Formula  System  Method  Remark  Log10 of the net rate per site in s⁻¹, ignoring competing reactions (150 °C)  Log10 of the net rate per site in s⁻¹, ignoring competing reactions (250 °C)  Log10 of the net rate per site in s⁻¹, ignoring competing reactions (350 °C)
amorphous SiO2 with 4.1 OH per nm²  reaction O-H* + Ir(acac)3 → O-Ir(acac)2* + Hacac (Ir(acac)3 = tris(acetylacetonato)iridium) at a full inhibitor layer of (dimethylamino)trimethylsilane (bound by SiMe3(NMe2) + H* → SiC3H9* + C2H7N; 2.8 per nm²), 1.45 nm² cell, gas at 10 Pa  transition-state theory on rev-vdW-DF2//r2SCAN+rVV10  not checked against measurements; crowded by its periodic images; from a constrained structure, not a true saddle; one patch of a glass that a learned potential made; the final products' energy is unknown; the slab has a lower form; with estimated vibrations  -55.8  -46.0  -39.3